[r²SCAN+rVV10] orthorhombic ordered CdSe0.25S0.75 (Pmn21), Ag interstitial: relaxation volume of one Ag interstitial = 17.2 Å³, change in total magnetization of the cell upon insertion of one Ag atom = 0.00 μ_B
[r²SCAN] rhombohedral Ca2Hf7O16 (R-3), Ag interstitial: relaxation volume of one Ag interstitial = 20.0 Å³, change in total magnetization of the cell upon insertion of one Ag atom = 1 μ_B
[r²SCAN] trigonal Bi2Mg4O9 (P-3c1), Ag interstitial: relaxation volume of one Ag interstitial = 20.6 Å³, change in total magnetization of the cell upon insertion of one Ag atom = 0.00 μ_B